Calculated properties

| compound | symmetry | case | method | remark | result |
|---|---|---|---|---|---|
| Bi12GeO20 | I23 | interstitial Bi | r2SCAN with HSE06 band edges | further charges may be stable | zero phonon line (hole capture at charge +2) 2.82 eV; relaxation energy (hole capture at charge +2) 0.53 eV; mean phonon energy (hole capture at charge +2) 51 meV; lower bound on the Huang Rhys factor (hole capture at charge +2) 10.3; classical barrier to nonradiative capture (hole capture at charge +2) 2.50 eV; emission peak if radiative (hole capture at charge +2) 2.30 eV |
| Ti4InN | No. 63 | (010) facet, outermost layer a half-occupied layer of Ti, subsurface TiInN | DFT (r2SCAN) | - | moment within spheres of topmost atoms (Ti) 0.69 μB |
| Ni2RhTe6 | No. 162 | (10-12) facet, outermost layer a half-occupied layer of Te, subsurface Ni, 2 Te and Rh | r2SCAN+rVV10 | - | outer atoms move out from slab middle (Te) -0.28 Å |
| Lu2WO6 | No. 13 | (001) facet, outermost layer a half-occupied layer of Lu, subsurface 2 O | DFT (r2SCAN) | - | outer atoms move out from slab middle (Lu) -0.23 Å |
| Cr4Al13Si4 | No. 216 | (100) facet, outermost layer Al, subsurface 2 Si | DFT (r2SCAN) | - | work function 4.40 eV |
| KBePO4 | Pna21 | F on O's site, site 4a at 0.01 0.59 0.01, in the growth that favours it most | r2SCAN with HSE06 band edges | - | formation energy with Fermi level in mid gap 1.12 eV |
| Mn2CoAl | F-43m | dilute Ru solute | DFT (r2SCAN) | it replaces Co; with a chemical potential of -0.51 eV for the replaced atom | heat of solution from its element -0.93 eV |
| MnCo2Al4 | No. 166 | (10-11) facet, outermost layer Al, subsurface Co, Al and Mn | DFT (r2SCAN) | - | tensile surface stress averaged over directions 0.5 N/m |